Computed values

formula; space group; functional; ΔE_f [eV/atom]
Cu2SeF; No. 12; r²SCAN; -0.7
calcium palladium indium germanide (Ca2Pd5InGe2); No. 127; r²SCAN; -0.7
SrAg2F6; P21/m; r²SCAN; -2.2
barium bismuth oxide (Ba4Bi2O); No. 107; r2SCAN+rVV10; -1.7
Mg6Ga5Sn intermetallic; No. 65; r²SCAN; -0.1
Ta2NbPt intermetallic; No. 131; r²SCAN; -0.5
lanthanum palladium germanide (La2PdGe2); No. 12; r²SCAN; -1.0
VOI2Br; C2/m; r2SCAN+rVV10; -1.1
francium europium manganese selenide (FrEuMnSe3); No. 63; r2SCAN+rVV10; -1.5
C10H16O5; No. 2; r2SCAN+rVV10; -0.5
Mn3Ir4Ga; Pmmm; r²SCAN; -0.4
barium silver scandium telluride (BaAgScTe3); No. 63; r2SCAN+rVV10; -1.4
AmBrF; No. 129; r²SCAN; -3.0
Sr3Sn2N2; I4/mmm; r²SCAN; -0.7
BaCu2SiTe4; I222; r2SCAN+rVV10; -0.5
BaZn intermetallic; No. 221; r²SCAN; -0.2
C12H8Br2N4Ni; No. 43; r2SCAN+rVV10; 0.0
C10H8N4; No. 2; r2SCAN+rVV10; 0.1
Ta5Nb6W intermetallic; No. 71; r²SCAN; 0.0
potassium strontium scandium bromide (KSrScBr6); No. 163; r2SCAN+rVV10; -2.1
Rb3AlBi2 intermetallic; No. 72; r2SCAN+rVV10; -0.4
ErCuSn intermetallic; No. 194; r²SCAN; -0.6
ReOF3; P42/mnm; r2SCAN+rVV10; -2.2
Ac2CuSbS5; Cmc21; r²SCAN; -1.5
lanthanum tin oxide (La3SnO3); No. 12; r²SCAN; -2.9
Y3MnPd12 intermetallic; No. 123; r²SCAN; -0.7
magnesium manganese tin oxide (Mg2MnSnO6); No. 146; r2SCAN+U; -2.3
HfZrCu2Sn4; P4mm; r²SCAN; -0.3
CaPtIn6; P4/mmm; r²SCAN; -0.4
Y5Sn4 intermetallic; No. 193; r²SCAN; -0.8
scandium nickel silicide (Sc3Ni3Si); No. 12; r²SCAN; -0.6
CuMn2(AsO4)2; No. 2; r2SCAN+U; -1.6